Calculated properties

At the Boltzmann equation in PET-MAD, on a structure that the potential relaxed and DFT didn't level, BaCdSiSe<sub>4</sub> [Fdd2] (temperature: 300) shows a mean lattice thermal conductivity at 300 K by the Boltzmann equation in a learned potential of 0.91 W/(m K), a lattice thermal conductivity in its best direction at 300 K by the Boltzmann equation in a learned potential of 1.05 W/(m K), a lattice thermal conductivity in its worst direction at 300 K by the Boltzmann equation in a learned potential of 0.76 W/(m K), a ratio of the best direction's lattice thermal conductivity to the worst's at 300 K by the Boltzmann equation in a learned potential of 1.37, a mean lattice thermal conductivity with one isotope of each element at 300 K by the Boltzmann equation in a learned potential of 0.92 W/(m K) and a mean width of the phonons, as a share of their frequency, at 300 K by the Boltzmann equation in a learned potential of 2.33 %.
At the Boltzmann equation in PET-OMat, on a structure that the potential relaxed and DFT didn't level, CeThO4 [P4/mmm] (temperature: 300) shows a mean lattice thermal conductivity at 300 K by the Boltzmann equation in a learned potential of 8.15 W/(m K), a lattice thermal conductivity in its best direction at 300 K by the Boltzmann equation in a learned potential of 8.62 W/(m K), a lattice thermal conductivity in its worst direction at 300 K by the Boltzmann equation in a learned potential of 7.22 W/(m K), a ratio of the best direction's lattice thermal conductivity to the worst's at 300 K by the Boltzmann equation in a learned potential of 1.19, a mean lattice thermal conductivity with one isotope of each element at 300 K by the Boltzmann equation in a learned potential of 8.16 W/(m K) and a mean width of the phonons, as a share of their frequency, at 300 K by the Boltzmann equation in a learned potential of 3.10 %.
According to Boltzmann equation in PET-MAD, on a structure that the potential relaxed and DFT didn't, ordered Cs<sub>2</sub>Ga<sub>0.5</sub>Al<sub>0.5</sub>Bi<sub>2</sub> [Pnma] (temperature: 300) has a mean lattice thermal conductivity at 300 K by the Boltzmann equation in a learned potential of 0.24 W/(m K), a lattice thermal conductivity in its best direction at 300 K by the Boltzmann equation in a learned potential of 0.27 W/(m K), a lattice thermal conductivity in its worst direction at 300 K by the Boltzmann equation in a learned potential of 0.22 W/(m K), a ratio of the best direction's lattice thermal conductivity to the worst's at 300 K by the Boltzmann equation in a learned potential of 1.24, a mean lattice thermal conductivity with one isotope of each element at 300 K by the Boltzmann equation in a learned potential of 0.25 W/(m K) and a mean width of the phonons, as a share of their frequency, at 300 K by the Boltzmann equation in a learned potential of 3.20 %.
According to Boltzmann equation in PET-OMat, on a structure that the potential relaxed and DFT didn't, BeCoCr<sub>4</sub>O<sub>8</sub> [P2<sub>1</sub>/m] (temperature: 300) has a mean lattice thermal conductivity at 300 K by the Boltzmann equation in a learned potential of 15.33 W/(m K), a mean lattice thermal conductivity with one isotope of each element at 300 K by the Boltzmann equation in a learned potential of 15.43 W/(m K), a mean width of the phonons, as a share of their frequency, at 300 K by the Boltzmann equation in a learned potential of 0.80 %, a share of the lattice thermal conductivity that is tunnelling between modes at 300 K by the Boltzmann equation in a learned potential of 3.00 %, a share of the heat-carrying phonons' scattering that is by four-phonon collisions at 300 K by the Boltzmann equation in a learned potential of 3.0 % and a free path beyond which half of the heat is carried at 300 K by the Boltzmann equation in a learned potential of 92.4 nm.